* In3AsSSe2 (space group Pmn21), Si substituting for As, 1 in 4: PET-OMat-S (machine-learned potential) substitution energy 1.34 eV
* AsS2 (space group C2), nanosheet, 1 layer: r2SCAN+D3(BJ)-ATM cleavage energy 0.24 J/m2
* SnGeSi2O8 (space group Pm), N substituting for O (site 2 of 8), 12.5% N: GGA-PBEsol net spin moment of the cell 1 μB, largest spin moment on one atom 0.548 μB
* CdCoOS (space group P4/nmm), (101) surface, 10.2 Å film: r²SCAN surface energy 0.31 J/m2
* Y6AuAg5 (space group P2/m), (001) surface, 7.6 Å film: GGA-PBEsol surface energy 1.16 J/m2
* MgI2 (space group P3m1), nanosheet, 1 layer: r2SCAN+D3(BJ)+SOC cleavage energy 0.19 J/m2
* O'3-NaNiO2 (space group C2/m), (100) surface, 7.5 Å film: r²SCAN magnetic moment 0.25 μB/atom
* ZnWO4 (space group P2/c), Sn substituting for Zn, 1 in 4: PBEsol0 (remark: doubtful) theoretical widest gap near the Fermi level 2.720 eV
* CaAg3In (space group I4mm), (100)-oriented surface, 10.3 Å film: N12 work function 3.32 eV
* rock-salt SrO: r²SCAN theoretical widest gap near the Fermi level 3.799 eV, theoretical gap between filled and empty levels 3.799 eV [measured: band gap 5.8 eV]
* HfGeO4 (space group I41/amd), (110)-oriented surface, 11.8 Å film: MACE-MPA-0 (machine-learned potential) surface energy 1.03 J/m2
* Lu2Au2Sn (space group P42/mnm), (101) surface, 10.5 Å film: r²SCAN work function 3.83 eV
* Ni8SnAs2 (space group P-1), (001) surface, 6.0 Å film: HSE12s (remark: doubtful: it includes the strain energy of another functional's geometry) surface energy 1.61 J/m2
* La2Y4Sn3O2 (space group I4/mmm), (101)-oriented surface, 4.6 Å film: HISS (remark: doubtful: it includes the strain energy of another functional's geometry) surface energy 0.97 J/m2
* MnCoPt2Ni2 (space group P2/m), (001)-oriented surface, 19.0 Å film: BEEF-vdW (remark: doubtful: it includes the strain energy of another functional's geometry) surface energy 1.28 J/m2
* MgCd7Ga (space group Fmm2): SevenNet-l3i5 (machine-learned potential) volume 22.3 Å³/atom
* Sc4RuCu2Ga (space group R-3m), Sn atom occupying a Ga lattice site, 1 in 4: r²SCAN density of states within about 0.4 eV of the Fermi level 0.565 states/eV per atom
* A15 Nb3In, vanadium atom occupying a Nb lattice site, 1 in 24: r²SCAN substitution energy 0.39 eV
* SrMgAu5 (space group I-4m2), (100)-oriented surface, 7.1 Å film: r²SCAN surface energy 0.94 J/m2
* VIr3 (space group Pm-3m), Fe atom occupying an Ir lattice site, 4.17% Fe: r²SCAN density of states within about 0.4 eV of the Fermi level 0.598 states/eV per atom
* Y3AuZn2 (space group P-3m1), (10-10)-oriented surface, 13.0 Å film: HSE12 (remark: doubtful: it includes the strain energy of another functional's geometry) surface energy 1.28 J/m2
* Ta4Cr (space group I4/m), (100)-oriented surface, 7.2 Å film: GGA-PBEsol density of states within about 0.2 eV of the Fermi level 1.159 states/eV per atom
* TaNb2WS8 (space group Imm2), neutral S vacancy (site 1 of 4), 24-atom cell: rVV10 (remark: doubtful: the cells may differ in a second way, such as a distortion that only some of them made, so their differences needn't come from the stated change) density of states within about 0.4 eV of the Fermi level 0.569 states/eV per atom
* V3C (space group Cmcm), Cr atom occupying a vanadium lattice site (15-fold site), 1 in 18: PBEsol+DMFT largest lasting moment of a d shell in the paramagnet 0.155 μB, largest instantaneous moment of a d shell 1.936 μB